Calculated properties

When a recoiling Ge atom in Ge [Fd-3m] (bonded to 4 Ge, 144-atom cell at 0 K, kicked along [-0.04 -0.73 1], 35° from pointing at a bonded neighbour, on a line that passes 0.6 Å from the Ge atom 4.0 Å ahead, one trajectory after a recoil of 51.4 eV) is calculated with PBEsol on r2SCAN geometries (remark: not checked against measurements), the stored defect energy after relaxation is 4.68 eV. We ran HSE06 on r2SCAN geometries on a PKA on the O sublattice of HfO2 (monoclinic baddeleyite, a < b < c, β = 99°, PKA site CN = 4 (Hf), N = 192 atoms, T = 0 K, recoil angle ≈ 3° to [001] and 50° to a bonded neighbor's direction, O atom 2.6 Å ahead at impact parameter 0.2 Å, E_PKA = 20.6 eV, one MD run) (remark: not checked against measurements) and found that its stored defect energy after relaxation is 5.53 eV. We ran r2SCAN molecular dynamics on a PKA on the N sublattice of Si3N4 (β-phase Si3N4, primary knock-on atom off the C_3 axes, 3-fold coordinated by Si, 182-atom simulation cell at 0 K, launched in the [0.21 -0.78 0.57 1] direction, 27° from head-on with a bonded neighbour, aimed to miss the Si atom 1.5 Å ahead by 0.8 Å) (remark: not checked against measurements) and found that its stored energy E_stored of the relaxed displacement damage from a primary knock-on atom of 24.8 eV is 9.93 eV. When a recoiling Mg atom in MgO [Fm-3m] (bonded to 6 O, 184-atom cell at 0 K, kicked along [-1 -0.15 0.14], 12° from pointing at a bonded neighbour, on a line that passes 0.4 Å from the O atom 2.0 Å ahead) is calculated with r2SCAN molecular dynamics (remark: not checked against measurements), the stored energy E_stored of the relaxed displacement damage from a primary knock-on atom of 81 eV is 9.40 eV and the stored energy E_stored of the relaxed displacement damage from a primary knock-on atom of 88.7 eV is 10.04 eV. We ran RPBE on r2SCAN geometries on a recoiling Ge atom in SiGe [F-43m] (bonded to 4 Si, 144-atom cell at 0 K, kicked about 3° off [-1-1-1], 3° from pointing at a bonded neighbour, on a line that passes 0.1 Å from the Si atom 2.4 Å ahead, one trajectory after a recoil of 11.9 eV) (remark: not checked against measurements) and found that its stored defect energy after relaxation is 5.94 eV.